First-principles data

r2SCAN meta-GGA predicts that TaNi6Al (space group #123) has an average Ta Bader charge of 1.37 e, an average Ni Bader charge of -0.56 e and an average Al Bader charge of 1.97 e.
r2SCAN+rVV10 predicts that BaSr2As4 (space group #43) has a hole mass along the a-axis of 1.2 m₀, a hole effective mass along c of 1.8 m₀ and a m*h,b of 5.8 m₀.
r2SCAN meta-GGA predicts that Ti2PdAs2 (space group P63/mmc) has a plasma frequency of 1.68 eV, a root mean square (RMS) electron velocity on the Fermi surface of 2.36 ×10⁵ m/s, a resistivity–mean free path product (ρλ) of 49.3 ×10⁻¹⁶ Ω m², a smallest principal plasma frequency of 1.57 eV, a highest plasma frequency ωp in any direction of 1.89 eV and a figure of merit ρλ along the optimal transport axis of 39.7 ×10⁻¹⁶ Ω m².
r2SCAN meta-GGA predicts that YZr2 (space group #63) has a real part of the dielectric function at 633 nm of -2.1 and an imaginary permittivity ε″ at 633 nm of 27.